DFT results

tetragonal Zr11ScN16 (P-4) by r2SCAN => bulk modulus 213 GPa
hexagonal MoY3Lu3As2 (P-62m) by PBEsol => bulk modulus 72 GPa
orthorhombic ScRbO2 (Pna2_1) by r2SCAN => bulk modulus 49 GPa
monoclinic HgNa2SiO4 (Pc) by r2SCAN => bulk modulus 73 GPa